Crystal; Case; Theory; Remark; Result
monoclinic HfO2; Li–Ti defect pair (Li_{i}–Ti_{Hf}), net spin 0 μB at charge +1 and 1 μB at charge 0; r²SCAN; this method missed its lab check; "transition level ε(+/0) measured from the VBM 2.92 eV; transition level ε(+/0) measured down from the CBM 1.67 eV"
4H-SiC; P–Cl defect pair (P_{Si}–Cl_{C}), in its lowest form at each charge; r²SCAN; "its two charges lie on unlike sites or axes; not checked against measurements"; "transition level ε(2+/+) measured from the VBM 1.79 eV; shift per unit pressure of the (+2/+1) defect level measured from the valence band edge, ET − EV 5 meV/GPa; d[EC − ε(+2/+1)]/dP -2 meV/GPa"
Si; F–C defect pair (F_{i}–C_{Si}), net spin 0 μB at charge +1 and 1 μB at charge 0; HISS; "one charge is never the lowest (negative U); this method missed its lab check"; "transition level ε(+/0) measured from the VBM 1.29 eV; transition level ε(+/0) measured down from the CBM 0.13 eV"